First-principles data

Hf2Si3 (I-4m2) by r2SCAN+rVV10 → majority-minus-minority spin polarisation of the current 0.00 %, root mean square Fermi velocity 4.56 10⁵ m/s, lowest intraband plasma frequency over all polarization directions 2.11 eV, electron mean free path–resistivity product λρ_0 29.2 10⁻¹⁶ Ω m², (ρλ)_min (best transport axis) 25.0 10⁻¹⁶ Ω m², highest ρλ among the transport axes 44.3 10⁻¹⁶ Ω m²
cesium rubidium tin phosphide CsRb<sub>4</sub>SnP<sub>3</sub> (P2<sub>1</sub>/c, no. 14) by r2SCAN+rVV10 → bulk modulus B 19 GPa